| Compound | Space group | System | Theory | Remark | Result |
|---|---|---|---|---|---|
| zinc blende cadmium(II) telluride | F-43m | migration of the carbon interstitial, q=0, unpaired electrons: 2 | DFT-HSE06 | If the spin changes on the way, to 0 unpaired electrons, the barrier in r2SCAN could be as low as 0.78 eV; If the spin changes on the way, to 0 unpaired electrons, the barrier in HSE06 could be as low as 0.80 eV | migration barrier in all three dimensions 1.00 eV |
| 3C-carborundum | F-43m | migration of the bromine interstitial, q=+1 | DFT-HSE06 | r2SCAN's barrier changed by -0.31 eV from the smaller supercell to the larger, so it may not be converged in the cell's size; In r2SCAN a form with the displaced host atom further from the guest, or the host further rearranged, lies up to 0.4 eV below the lowest compact form | migration barrier in all three dimensions 1.48 eV |
| diamond-cubic carbon | - | migration of the chlorine interstitial, q=+1 | DFT-r2SCAN | not checked against measurements | migration energy for three-dimensional diffusion 0.71 eV |
| zircon-type hafnium(IV) silicate | I4_1/amd | migration of the titanium interstitial, q=+4 | DFT-r2SCAN | r2SCAN's barrier changed by +0.55 eV from the smaller supercell to the larger, so it may not be converged in the cell's size | energy barrier for migration along [0 0 1] 1.17 eV; migration barrier ΔEm in all three dimensions (upper limit) 1.94 eV |